First-principles data

Crystal, Symmetry, Case, Method, E_sol(Mo) [eV], Solution energy of Mo at the solubility limit [eV], Mo-induced volume change per dopant atom [Å3]
VB3, "C2/m, no. 12", Mo in dilute solid solution, DFT (r2SCAN), -1.27, 0.07, 3.1